Simulation summary

When MgLiVO4 (Cmcm) is calculated with HSE06 hybrid DFT, the longest V–X distance (X = first-shell neighbor) is 1.737 Å.
When YVS4 (P-1) is calculated with HSE06+D3, the longest V–X distance (X = first-shell neighbor) is 2.155 Å.
We ran r2SCAN meta-GGA on NbVB8 (C2/m) (at 6 GPa) and found that its longest V–X distance (X = first-shell neighbor) is 2.303 Å and its relative volume change is -2.305 %.
When zinc orthovanadate (P-1) (under 5 GPa) is calculated with r2SCAN meta-GGA, the longest V–X distance (X = first-shell neighbor) is 1.737 Å and the relative volume change is -6.650 %.
When vanadium diphosphide (C2/m) (uniaxially strained by -0.8% along [001]) is calculated with r2SCAN meta-GGA, the longest V–X distance (X = first-shell neighbor) is 3.116 Å and the avg. transverse strain εT is 0.131 %.
We ran r2SCAN meta-GGA on V2MoO8 (Cmm2) (uniaxially strained by -2% along [001]) and found that its longest V–X distance (X = first-shell neighbor) is 2.007 Å and its avg. transverse strain εT is 0.242 %.
When VRh (P2/m) ((001) in-plane biaxial strain of +2%) is calculated with r2SCAN meta-GGA, the longest V–X distance (X = first-shell neighbor) is 2.809 Å and the lattice strain Δd/d0 of the (001) planes is -1.598 %.
We ran r2SCAN+D3(BJ) on VClBr3 (Pmn21) (at 4 GPa) and found that its longest V–X distance (X = first-shell neighbor) is 2.263 Å and its relative volume change is -20.55 %.
When V2B3 (Cmcm) (uniaxially strained by +3% along [100]) is calculated with r2SCAN meta-GGA, the longest V–X distance (X = first-shell neighbor) is 2.381 Å and the avg. transverse strain εT is -0.503 %.
When YVOSe2 (C2/m) (under 2.5 GPa) is calculated with r2SCAN meta-GGA, the longest V–X distance (X = first-shell neighbor) is 2.569 Å and the relative volume change is -2.786 %.
We ran r2SCAN meta-GGA on CrB-type vanadium monoboride and found that its longest V–X distance (X = first-shell neighbor) is 2.319 Å.
We ran r2SCAN meta-GGA on VPd2 (Immm) (uniaxially strained by -2.4% along [001]) and found that its longest V–X distance (X = first-shell neighbor) is 2.714 Å and its avg. transverse strain εT is 0.828 %.